An In atom (bonded to 5 O; to 6 O without the defect; 3.76 Å from the defect) at an O vacancy holding one H (charge -1; as H on metal; the missing O was bonded to 3 In and 1 Ga; nearest metals In at 2.1 Å, In at 2.3 Å, Ga at 2.4 Å, In at 2.6 Å and Ga at 3.7 Å) in glassy InGaZnO4 was studied in r2SCAN (remark: such values missed their lab check, which had only other elements; a learned potential made the glass; metals trap two of the electrons, and in HSE06 such forms are almost never as stable as charge +1), where its ¹¹⁵In NQCC (C_Q) equals 137 MHz and its EFG asymmetry parameter η equals 0.23.